DFT results

Compound & Case & Method & Remark & Number of the slab's bonds left broken (between the atoms that remain, after relaxing) & Number of new bonds in the slab (between the atoms that remain, after relaxing) \\
\hline
amorphous Al2O3 bearing F, in a rearranged configuration & one impact of a neutral 35 eV Ar atom, perpendicular incidence, target point 0.1 Å from the highest Al, line 0.84 Å from F lying 1.3 Å above the top and 0.10 Å from Al lying at the top, substrate at 0 K & r2SCAN molecular dynamics & not checked against measurements; one trajectory, not a mean; a learned potential made the glass & 4 & 6 \\